Calculated properties

| crystal | symmetry | case | method | remark | result |
|---|---|---|---|---|---|
| magnesium tetrahydroaluminate | - | 2D sheet | DFT (r2SCAN) | without LO-TO splitting | top zone-centre optical mode 2083 cm^-1 |
| orthorhombic NiIrGeSi | Pmc2<sub>1</sub> | - | DFT-PBEsol | - | E<sub>form</sub> -0.47 eV per atom |